Calculated properties

- amorphous SiO₂ with 4.1 OH/nm², reaction PH3 → PH2* + H* (with the H going to the surface's O, opening one of the surface's Si-O bonds), 1.45 nm² surface unit cell, gas-phase pressure of 10 Pa: transition-state theory on rev-vdW-DF2//r2SCAN+rVV10 (remark: this method missed its lab check on sticking probabilities; one patch of a glass that a learned potential made; the slab has a lower form) activation energy for reaction out of the adsorbed state from the Arrhenius equation at 250 °C 2.25 eV, log10 of the surface reaction rate constant relative to the adsorbed state, k in s⁻¹, T = 250 °C -9.9, log10 of the reverse rate constant in s⁻¹ at 250 °C 2.5, log10 of the forward rate per site in s⁻¹ at 250 °C, ignoring the reverse reaction -16.6